First-principles data

According to rMS-RPBEl, AgMnS2 (space group P63/mmc) has a DOS within ~0.2 eV of E_F of 0.195 states/eV per atom, a spin polarisation near the Fermi level of -73.14 % and a maximum local spin moment of 2.072 μ_B.

At the LDA level, MoTaS2Se2 (space group P-6m2) (+1.6% biaxial strain parallel to (0001)) shows a DOS within ~0.2 eV of E_F of 0.482 states/eV per atom.

According to mTASK, ScNbRuIn (space group P4mm) (-0.8% uniaxial strain parallel to [100]) has a DOS within ~0.2 eV of E_F of 0.693 states/eV per atom and a ⟨v_F⟩ of 2.617 10⁵ m/s.

At the PBEsol level, AcFeO6Cl (space group P312) shows a DOS within ~0.2 eV of E_F of 0.381 states/eV per atom, a spin polarisation near the Fermi level of -98.54 % and a maximum local spin moment of 1.606 μ_B.

At the OFR2 level, LaCoSn6 (space group P4/mmm) shows a DOS within ~0.2 eV of E_F of 0.802 states/eV per atom.

At the r2SCAN level, MgHf3N4 (space group I4/mmm) (+0.75% uniaxial strain parallel to [001]) shows a DOS within ~0.2 eV of E_F of 0.191 states/eV per atom, a strain energy per atom of 0.831 meV atom⁻¹ and a stress along the uniaxial loading direction (positive for tension) of 3.455 GPa.

At the PBEsol level, Pt3Au3NiSn (space group Amm2) shows a DOS within ~0.2 eV of E_F of 0.615 states/eV per atom, a spin polarisation near the Fermi level of -28.24 % and a maximum local spin moment of 0.292 μ_B.

At the mBEEF level, La2FeIr4Sn3 (space group P-4m2) shows a DOS within ~0.2 eV of E_F of 0.689 states/eV per atom, a spin polarisation near the Fermi level of -29.54 % and a maximum local spin moment of 3.051 μ_B.